Simulation summary

Task: estimate the r2SCAN+rVV10 result for the reaction AsH2C(CH3)3(g) → AsHC(CH3)3* + H* (dissociative adsorption; AsHC(CH3)3 goes to the In atom and H to the P atom) at the two atoms of one dimer (bare In and bare P) on pristine mixed-dimer-terminated InP(001)-2×4 (in-plane supercell area 2.77 nm²).
Answer: Bader charge of the reacting In atom at the transition state 0.44 e, Bader charge of the reacting P atom at the transition state -0.80 e, Bader charge of the reacting As atom at the transition state 0.33 e and Bader charge of the reacting H atom at the transition state 0.01 e